Sr2GeO2Se2 (space group C2/m) / MACE-MPA-0 (machine-learned potential) / bulk modulus: 52 GPa
cubic lithium tantalum ruthenium silicide (LiTaRuSi) (space group F-43m) / PBEsol / bulk modulus: 202 GPa
Rh2CoBi (space group I4/mmm) / r2SCAN / bulk modulus: 167 GPa
RbIF (space group I4/mmm) / PBEsol / bulk modulus: 20 GPa
monoclinic Pb4ZnSeTe4 (space group Cm) / PBEsol / bulk modulus: 20 GPa
rhombohedral H4MnBi3NS6 (space group R3) / PET-OMat-S (machine-learned potential) / bulk modulus: 24 GPa
tetragonal tin sulfide (SnS2) (space group P42/nmc) / LDA / bulk modulus: 37 GPa; vs expt.: SnS2 (berndtite, P-3m1): bulk modulus = 29 GPa (single crystal, isothermal, linear P-V fit to 5 GPa, static compression)
Nb5W4Ta (space group P4/mmm) / PBEsol / bulk modulus: 235 GPa
trigonal scandium indium gallium nitride (ScIn6GaN8) (space group P3m1) / SevenNet-0+D3(BJ) (machine-learned potential) / bulk modulus: 131 GPa
orthorhombic lanthanum nickel phosphide (La2NiP) (space group Pnma) / PBEsol / bulk modulus: 72 GPa
triclinic C7H7ClN2O (space group P-1) / rVV10 / bulk modulus: 16 GPa
BePbPSb (space group Cc) / r2SCAN / bulk modulus: 57 GPa